HSE06 predicts that Ge3 Pb2 (R3m) has a V/N of 29.9 Å³/atom.
HSE06 predicts that ramsdellite-type TiO₂ has a calculated E_g of 4.14 eV. Measurements on TiO2 (phase not stated) find a band gap of 3.2 eV.
r2SCAN+D4 predicts that Ba2Se3 (Cmc21) has a static relative permittivity of 21.1.
MACE-MPA-0 (machine-learned potential) gives HfMn3P2 (I4mm) a lowest Γ-point phonon frequency excluding acoustic modes (imaginary reported as negative) of 98.73 cm-1.
vdW-DF2 predicts that Sr2PdAl3 (P-6m2) has an electronic density of states near the Fermi level (within about 0.4 eV) of 0.652 states/eV per atom and a maximum zone-centre vibrational frequency of the computational cell of 346.9 cm-1.
PET-OMat-S (machine-learned potential) gives Nb1 Ru6 Si4 W1 (I4/mmm) (6 GPa) a V/N of 13.2 Å³/atom.
PBEsol predicts that Ti2Pt2PbSi (P-4m2) has a formation energy from the elements of -0.72 eV atom⁻¹.
r2SCAN predicts that As1 Ga3 P1 Sb1 (Cm) has a density of 5.069 g/cm3, a mean nearest-neighbour (NN) spacing of 2.432 Å, a length of lattice vector a of 21.13 Å, a lattice parameter b of 4.072 Å, a cell length c of 7.055 Å and an angle between the a and c axes of the conventional cell of 109.4 °.